Calculated properties

[HSE06] Ag2 Ca3 Zn1 (P4/mmm, no. 123), (110) face, 5.1 Å thin film: calculated E_g = 0.0 eV
[r2SCAN] Ca2Zn3Ge (Pmc21) (remark: doubtful: it includes the strain energy of another functional's geometry): E_f = -0.4 eV/atom
[PBEsol] YCo2P2 (P4/nmm), (100) surface, 3.9 Å film (remark: doubtful): net magnetic moment μ = 0.1 μB per atom
[HSE06] Mo3 Se5 Te3 W1 (Pm, no. 6), neutral Se-on-Te antisite defect (SeTe) (site 3 of 3), 24-atom cell, μ_i = μ_i(pure element) (remark: doubtful: it includes the strain energy of another functional's geometry): defect formation energy = -0.7 eV
[HISS] Al1 As2 B1 (R3m, no. 160), (11-20) face, 3.7 Å thin film: calculated smallest valence-to-conduction band gap at the same k-point = 2.048 eV
[HSE06] Al4 Ge2 La1 Ni1 (R-3m, no. 166), (10-10) face, 5.9 Å thin film (remark: doubtful: it includes the strain energy of another functional's geometry): surface energy γ = 1.4 J/m^2
[OFR2] Mo1 Pd1 Se6 Zr1 (Cm, no. 8), neutral B at an interstitial site (Bᵢ), 27-atom cell, μ_i = μ_i(pure element) (remark: doubtful: it includes the strain energy of another functional's geometry): defect formation energy = 1.3 eV
[LDA] In4GaP4As (Imm2), (100) surface, 8.2 Å film: valence band maximum below the vacuum level = 5.2 eV
[vdW-DF2] Cs1 Rh1 Se2 (P-3m1, no. 164), (11-20) face, 11.6 Å thin film: EA = 3.1 eV
[PBEsol] cubic perovskite SrFeO3 (Pm-3m), Nb substituting for Sr, 1 in 8: mean density of states in a window of roughly ±0.4 eV centred on E_F = 0.331 states/eV per atom, net spin magnetization integrated over the cell = 26.49 μB, largest local spin magnetic moment μ_spin = 2.765 μB
[PBEsol] Ti4NiGaN2 (P-6m2), In substituting for Ga, 1 in 4: mean density of states in a window of roughly ±0.4 eV centred on E_F = 0.634 states/eV per atom
[WC] La2 O6 Pb1 Ti1 (R3, no. 146), N dopant on an O site (NO) (site 1 of 2), 1/24 substitution: calculated largest eigenvalue gap in the neighborhood of the Fermi level = 1.495 eV, calculated HOMO-LUMO gap = 0.000 eV